Simulation summary

formula & space group & system & method & remark & result \\
\hline
hexagonal Ti$_{2}$SnN & No. 194 & neutral V$_\text{Ti}$ defect, 32-atom cell & r2SCAN+SOC & - & N(E) within ~0.4 eV of E$_{F}$ 0.605 states/eV per atom \\
trigonal Nb$_{3}$V$_{4}$Sn$_{2}$ & No. 164 & neutral Nb$_\text{V}$ defect (next to 1 V), 36-atom cell & r²SCAN & doubtful: the cells may be in different spin or electronic states, so their differences needn't come from the stated change & N(E) within ~0.4 eV of E$_{F}$ 0.625 states/eV per atom; spin polarization near E$_{F}$ -1.92 %; total magnetic moment per cell 0.759 Bohr magnetons; largest on-site spin moment 2.066 Bohr magnetons \\
monoclinic Mg$_{4}$Pd$_{6}$SnPb & No. 12 & - & r²SCAN & - & bulk elastic modulus 112 GPa \\
zircon-type ScAsO4 & I41/amd & - & HSE06 & - & V/N 11.6 Å³/atom \\
hexagonal KLaO$_{2}$ & No. 194 & neutral V$_\text{K}$ defect, 32-atom cell & GGA-PBEsol & - & total magnetic moment per cell 0.999 Bohr magnetons; largest on-site spin moment 0.078 Bohr magnetons \\
trigonal Ni$_{7}$Ag$_{2}$ & No. 162 & neutral V$_\text{Ni}$ defect (next to 6 Ag and 6 Ni), 27-atom cell, Ni-rich & HSE06 & doubtful: it includes the strain energy of another functional's geometry & E$_{form}$ 0.28 eV \\
C15 TiCo$_{2}$ & No. 227 & Al$_\text{Co}$ defect, 1 in 16 & MACE-MPA-0 (machine-learned potential) & - & energy of substitution -0.61 eV \\
orthorhombic AlSiP$_{3}$ & No. 62 & (0 0 1) surface plane, 12.1 Å film & PET-OMAD-S (machine-learned potential) & - & γ$_{surf}$ 0.77 J m-2 \\
orthorhombic TiV$_{2}$WN$_{2}$ & No. 44 & (1 0 0) surface plane, 7.9 Å film & HSE12 & - & work function 3.65 eV \\
tetragonal Cu$_{2}$InGaS$_{4}$ & No. 121 & - & GGA-PBEsol & - & E$_{f}$ -0.57 eV/atom \\
orthorhombic Fe$_{5}$Ir & No. 65 & (1 0 0) surface plane, 8.1 Å film & HSE06 & - & work function 4.86 eV \\
triclinic Mg$_{4}$Zr$_{3}$TiO$_{12}$ & No. 2 & - & rigid-ion Morse (force field) & - & Θ$_{D}$ (elastic) 688.0 K \\